Simulation summary

Formula & Symmetry & Case & Theory & Result \\
\hline
monoclinic HfVS₂Se₂ & Cm & two-dimensional crystal, 2 layers & r2SCAN+D3(BJ)-ATM & magnetization M 0.18 μB per atom \\
(110) tetragonal CaSc₄Ni₅ surface & P4/mmm & 9.0 Å film & SevenNet-0 (machine-learned potential) & surface formation energy 0.91 J/m^2 \\
Co2NiCu & I-4m2 & (100) surface, 3.5 Å film & PBEsol+DMFT & largest local d moment surviving at long times in the paramagnet 1.337 μB; maximum equal-time d-shell moment 1.756 μB; quasiparticle mass enhancement 1/Z 3.521 \\
BaZnSn & P63/mmc & Ga substituting for Zn, 1 in 8 & r2SCAN & a-axis lattice constant 4.668 Å; lattice parameter c 10.09 Å; average distance from the dopant site to its 3 nearest neighbors 2.724 Å; volumetric strain based on volume per atom 0.087 % \\